When the (100) surface of SrAuP (I-4m2) (4.3 Å film) is calculated with HSE06 (remark: doubtful: it includes the strain energy of another functional's geometry), the surface energy is 0.85 J/m².
We ran HISS on an ultrathin sheet of Co2TeO3Cl2 and found that its electron affinity is 4.76 eV.
We ran r2SCAN+SOC on Cu_Ta[0] in AlGaCuTa (Pmmm) (32-atom cell, from the pure elements) (remark: doubtful: it includes the strain energy of another functional's geometry) and found that its defect formation energy is 1.32 eV.
When a neutral Mn vacancy in MgMn2Cl6 (C2/m) (36-atom cell) is calculated with r2SCANh (remark: not the ground state), the calculated widest gap near the Fermi level is 2.204 eV, the calculated gap between filled and empty levels is 0.936 eV, the net spin moment of the cell is 33 μB and the largest spin moment on one atom is 4.592 μB.
We ran HSE06 on Be2SbN3 (Cmc21) and found that its volume is 9.6 Å³ per atom.
When P_S (site 3 of 4) in SnWS4 (P-3m1) (1 in 24) is calculated with PBEsol (remark: doubtful: it includes the strain energy of another functional's geometry), the substitution energy is 1.51 eV.
We ran r2SCAN on the (100) surface of Hf2CN (P4/nmm) (4.8 Å film) and found that its mean distance to the nearest neighbour is 2.232 Å, its distance between the film's outermost nuclei is 3.208 Å and its shortest distance between two atoms is 2.213 Å.
When the (100) surface of SrPdAuAs2 (P4/nmm) (8.9 Å film) is calculated with r2SCAN, the surface energy is 0.73 J/m².
When Si substituting for Ge (site 2 of 3) in Sr2Pd3InGe4 (C222) (1 in 12) is calculated with MS0 (remark: doubtful: it includes the strain energy of another functional's geometry), the substitution energy is 0.36 eV.
We ran LDA on SrGe2I3Br3 (Cm) and found that its hole mass (harmonic mean over directions) is 1.015 m_e.
We ran optB88-vdW on Cu2BaSi (P63/mmc) (remark: doubtful: it includes the strain energy of another functional's geometry) and found that its energy of formation is -0.24 eV per atom.
When O_i[0] in Nb4Ta4CN3 (P3m1) (48-atom cell, from the pure elements) is calculated with PBEsol, the defect formation energy is -2.63 eV.
We ran r2SCAN+rVV10 on Mo_Ti in L10 AlTi (1 in 16) and found that its density of states within about 0.4 eV of the Fermi level is 0.762 states/eV per atom.
When V_Rb[0] (6-fold site) in CaRb4Br6 (R-3c) (44-atom cell) is calculated with PBEsol, the net spin moment of the cell is 0.999 μB and the largest spin moment on one atom is 0.058 μB.
When CrV (Cmmm) is calculated with mBEEF, the volume is 11.9 Å³ per atom.
When Al2FeLaO6 (R3) is calculated with LDA+U (remark: not the ground state), the largest spin moment on one atom is 4.188 μB.
When a film, in (100) orientation, of TaMg2N3 (about 10 Å thick ({11-20} on the underlying hexagonal axes)) is calculated with vdW-DF, the electron affinity is 1.72 eV.
We ran mBEEF on the (001) facet of monazite-type SrSeO4 (6.9 Å film) and found that its electron affinity is 3.41 eV.
We ran PBEsol+SOC on the (11-20) facet of DyLiSe2 (R-3m) (4.0 Å film) (remark: doubtful: differences from other cells or methods may come from unequal k-meshes, smearings or other settings) and found that its largest orbital moment on one atom, in size is 2.654 μB.
We ran PBEsol on Ni2YB2C (I4/mmm) and found that its volume is 10.6 Å³ per atom.
We ran PBEsol on a (10-10) film of MgCd2S3 (about 10 Å thick ({211} on the underlying cubic axes)) and found that its calculated band gap is 0.61 eV.
When Ag3KTe2 (C2/m) is calculated with HSE06, the calculated band gap is 0.96 eV.
When C_As in MgBa2As2 (Ibam) (1 in 12) is calculated with r2SCAN, the net spin moment of the cell is 1 μB.
When SnAg2MgTe2Se2 (Fmm2) is calculated with r2SCAN, the energy of formation is -0.47 eV per atom.